an interstitial O2 molecule in amorphous In-Ga-Zn oxide (In:Ga:Zn = 1:2:1) (charge 0, as a triplet O2 molecule, with O bonded to no metal, and O bonded to no metal) was studied in DFT-r2SCAN (remark: a learned potential made the glass), where its O–O bond distance equals 1.206 angstrom, its harmonic frequency of the defect's highest localized mode with the host clamped equals 1576 cm-1 and its mean atoms-in-molecules (AIM) charge of that oxygen equals -0.04 e.
an interstitial O2 molecule in amorphous In-Ga-Zn oxide (In:Ga:Zn = 1:4:1) (charge 0, as a triplet O2 molecule, with O bonded to no metal, and O bonded to no metal) was studied in DFT-r2SCAN (remark: a learned potential made the glass), where its O–O bond distance equals 1.204 angstrom, its harmonic frequency of the defect's highest localized mode with the host clamped equals 1576 cm-1 and its mean atoms-in-molecules (AIM) charge of that oxygen equals -0.06 e.
an interstitial O2 molecule in amorphous In-Zn oxide (In:Zn = 5:1) (charge -2, as a peroxide ion, with O bonded to Zn at 1.97 Å, In at 2.44 Å, and O bonded to Zn at 1.97 Å, In at 2.29 Å) was studied in DFT-r2SCAN (remark: a learned potential made the glass; in a larger cell the conduction band may take its electrons), where its O–O bond distance equals 1.503 angstrom, its harmonic frequency of the defect's highest localized mode with the host clamped equals 827 cm-1 and its mean atoms-in-molecules (AIM) charge of that oxygen equals -0.71 e.
Within DFT-r2SCAN, molecular O2 at an interstitial site in a-In-Ga-O (In:Ga atomic ratio 2:1) (charge 0, as a triplet O2 molecule, with O bonded to In at 2.40 Å, and O bonded to In at 2.63 Å) (remark: a learned potential made the glass) is found to have an O–O bond distance of 1.227 angstrom, a harmonic frequency of the defect's highest localized mode with the host clamped of 1398 cm-1 and a mean atoms-in-molecules (AIM) charge of that oxygen of -0.12 e.
interstitial O2 in an amorphous In–Ga–Zn oxide with atomic ratio In:Ga:Zn = 3:1:1 (charge -2, as a peroxide ion, with O bonded to Ga at 1.95 Å, In at 2.26 Å, and O bonded to Ga at 2.07 Å, In at 2.22 Å) was studied in DFT-r2SCAN (remark: a learned potential made the glass), where its O–O bond distance equals 1.465 angstrom, its harmonic frequency of the defect's highest localized mode with the host clamped equals 898 cm-1 and its mean atoms-in-molecules (AIM) charge of that oxygen equals -0.71 e.
Within DFT-r2SCAN, oxygen interstitial (O_i) in amorphous In2O3 (charge 0, as a peroxide ion, with O bonded to In at 2.20 Å, In at 2.49 Å, In at 2.58 Å, In at 2.65 Å, and O bonded to In at 2.21 Å, In at 2.27 Å, In at 2.31 Å) (remark: a learned potential made the glass) is found to have an O–O bond distance of 1.483 angstrom, a harmonic frequency of the defect's highest localized mode with the host clamped of 879 cm-1 and a mean atoms-in-molecules (AIM) charge of that oxygen of -0.72 e.
the O2 interstitial in amorphous InGaZnO4 with a low mass density of 4.75 g cm⁻³ (charge 0, as a triplet O2 molecule, with O bonded to no metal, and O bonded to Zn at 2.49 Å) was studied in DFT-r2SCAN (remark: a learned potential made the glass), where its O–O bond distance equals 1.208 angstrom, its harmonic frequency of the defect's highest localized mode with the host clamped equals 1582 cm-1 and its mean atoms-in-molecules (AIM) charge of that oxygen equals -0.01 e.
interstitial O2 in an amorphous In–Ga–Zn oxide with atomic ratio In:Ga:Zn = 1:1:4 (charge -2, as a peroxide ion, with O bonded to Zn at 1.99 Å, Zn at 2.12 Å, Zn at 2.13 Å, and O bonded to Ga at 1.98 Å, Zn at 2.43 Å, Zn at 2.43 Å) was studied in DFT-r2SCAN (remark: a learned potential made the glass), where its O–O bond distance equals 1.498 angstrom, its harmonic frequency of the defect's highest localized mode with the host clamped equals 844 cm-1 and its mean atoms-in-molecules (AIM) charge of that oxygen equals -0.73 e.